| compound | symmetry | system | functional | remark | effective activation energy for Si interstitial-mediated diffusion along the a axis at 300 °C (formation + migration) [eV] |
|---|---|---|---|---|---|
| IrSi | Pnma | 0.2 at.% excess Si | r2SCAN + dilute-defect thermodynamics | this method missed its lab check on diffusion in compounds; the perfect crystal would probably distort at 0 K; a lower path may exist; the crystal distorts easily, so it may depend on the cell; may not be converged with the cell's size | 2.69 |